{"formula": "Mo3Rh4Ir", "sg": "Cmm2", "xc": "PET-OMat-S (machine-learned potential)", "B0 [GPa]": 257}
{"formula": "rhombohedral ordered Mg0.6Hg0.2Zn0.2Se", "sg": "R3m", "xc": "PET-MAD-S 1.6 (machine-learned potential)", "B0 [GPa]": 49}
{"formula": "monoclinic GdI3O9", "sg": "P21/c", "xc": "PBEsol", "B0 [GPa]": 40}
{"formula": "orthorhombic ZrW3", "sg": "Immm", "xc": "EAM (force field)", "B0 [GPa]": 242}
{"formula": "monoclinic ordered LiNbSe0.5S2.5", "sg": "Cm", "xc": "SevenNet-0 (machine-learned potential)", "B0 [GPa]": 44}
{"formula": "triclinic Ta9S8", "sg": "P1", "xc": "PET-OMat-S (machine-learned potential)", "B0 [GPa]": 126}
{"formula": "orthorhombic TiNbNi2Al4", "sg": "Pmm2", "xc": "PBEsol", "B0 [GPa]": 143}
{"formula": "monoclinic BeCd2SSe2", "sg": "Cm", "xc": "r2SCAN", "B0 [GPa]": 62}
{"formula": "tetragonal ZrTaSi", "sg": "I4/mmm", "xc": "PET-OMAD-S (machine-learned potential)", "B0 [GPa]": 150}
{"formula": "tetragonal IrPtPd4Au2", "sg": "I4/mmm", "xc": "PET-OMat-S (machine-learned potential)", "B0 [GPa]": 177}
{"formula": "tetragonal LiMgBN2", "sg": "I-4m2", "xc": "PBEsol", "B0 [GPa]": 83}
{"formula": "cubic Li2Ti3VO8", "sg": "P4332", "xc": "PBEsol", "remark": "not the ground state", "B0 [GPa]": 134}
{"formula": "tetragonal LiAgBa2Te2F2", "sg": "P-4m2", "case": "in the unit cell of LiAgPb2Te2F2", "xc": "PBEsol", "B0 [GPa]": 71}
{"formula": "Nb4W2CoAg", "sg": "R-3m", "xc": "MACE-MPA-0 (machine-learned potential)", "B0 [GPa]": 185}
{"formula": "trigonal MoSeTe", "sg": "P3m1", "xc": "r2SCAN+rVV10", "B0 [GPa]": 43}
{"formula": "La4RhLi2In", "sg": "R-3m", "xc": "MACE-MPA-0 (machine-learned potential)", "B0 [GPa]": 33}
{"formula": "tetragonal Rb2TiClBr5", "sg": "I4mm", "xc": "PBEsol", "B0 [GPa]": 13}
{"formula": "tetragonal V2CrIr9", "sg": "P4/mmm", "xc": "SevenNet-0 (machine-learned potential)", "B0 [GPa]": 304}
{"formula": "trigonal Ti2RhCu3Al2", "sg": "P3m1", "xc": "PET-OMat-S (machine-learned potential)", "B0 [GPa]": 132}
{"formula": "tetragonal Rb2SnBr2I2", "sg": "I4/mmm", "xc": "PBEsol", "B0 [GPa]": 15}
{"formula": "BaZrN2", "sg": "R-3m", "xc": "PBEsol", "B0 [GPa]": 150}
{"formula": "Al2Ti2O7", "sg": "Fd-3m", "xc": "rigid-ion Morse (force field)", "B0 [GPa]": 209}
{"formula": "orthorhombic TiMo5", "sg": "Cmmm", "xc": "PBEsol", "B0 [GPa]": 253}
{"formula": "tetragonal TiMn4Mo5", "sg": "P4/mmm", "xc": "PBEsol", "B0 [GPa]": 226}
{"formula": "orthorhombic ordered Mg0.5Zn0.5LaGe", "sg": "Immm", "xc": "PET-MAD-S 1.6 (machine-learned potential)", "B0 [GPa]": 52}
{"formula": "orthorhombic Ta3Co5", "sg": "Cmmm", "xc": "PET-OMat-S (machine-learned potential)", "B0 [GPa]": 225}
{"formula": "B1 HfN", "xc": "r2SCAN", "B0 [GPa]": 284, "measured": "bulk modulus = 260 GPa"}
{"formula": "Ti4VIn3", "sg": "I4/mmm", "xc": "PBEsol", "B0 [GPa]": 120}
{"formula": "orthorhombic ScTi2As", "sg": "Cmcm", "case": "in the unit cell of ScZr2As", "xc": "MACE-MPA-0 (machine-learned potential)", "B0 [GPa]": 38}
{"formula": "rhombohedral Au3VS3Te", "sg": "R3m", "xc": "PBEsol", "B0 [GPa]": 39}
{"formula": "rhombohedral ordered GeS0.25Te0.75", "sg": "R3m", "xc": "PBEsol", "B0 [GPa]": 45}
{"formula": "hexagonal U2Fe3Al", "sg": "P63/mmc", "xc": "PBEsol", "remark": "doubtful", "B0 [GPa]": 167}